rhombohedral In4GaP2Sb3 [R3m, #160] (+2.4% biaxial strain in (0001), no Poisson relaxation) was studied in DFT-PBEsol, where its lowest optical phonon frequency at Γ (imaginary shown as negative) equals 27.79 cm⁻¹.

cubic VNi5 [F-43m, #216] was studied in hybrid DFT (HSE06), where its lowest optical phonon frequency at Γ (imaginary shown as negative) equals 65.04 cm⁻¹.

orthorhombic Hf4PdAg [Cmmm, #65] was studied in DFT-PBEsol, where its lowest optical phonon frequency at Γ (imaginary shown as negative) equals 50.13 cm⁻¹.

Within SevenNet-0 (machine-learned potential), cubic AuCu4In [F-43m, #216] is found to have a lowest optical phonon frequency at Γ (imaginary shown as negative) of 46.75 cm⁻¹.

Within DFT (r2SCAN), hexagonal KIrO2 [P6_3/mmc, #194] is found to have a lowest optical phonon frequency at Γ (imaginary shown as negative) of 52.21 cm⁻¹, an isotropic average of the lattice thermal conductivity tensor at 300 K of 47.47 W/m·K, a κ_lat ⊥ c at 300 K of 68.28 W/m·K, a c-axis lattice thermal conductivity at 300 K of 5.827 W/m·K and a direction-averaged lattice contribution to the thermal conductivity at 300 K with every element isotopically pure of 50.89 W/m·K.

trigonal KSrRhF6 [P312, #149] (biaxial ε_∥ = +1.5%, (11-20) plane) was studied in r2SCAN+D3(BJ)-ATM, where its lowest optical phonon frequency at Γ (imaginary shown as negative) equals -57.40 cm⁻¹, its one-third of the trace of the high-frequency dielectric tensor equals 2.279 and its direction-averaged n(0) equals 1.510.

Within Vashishta (force field), hexagonal silica [P6_322, #182] (uniaxial strain ε = +2.4% along [0001]) is found to have a lowest optical phonon frequency at Γ (imaginary shown as negative) of -75.80 cm⁻¹.

Within hybrid DFT (HSE06), monoclinic V2Al3 [C2/m, #12] is found to have a lowest optical phonon frequency at Γ (imaginary shown as negative) of 192.3 cm⁻¹.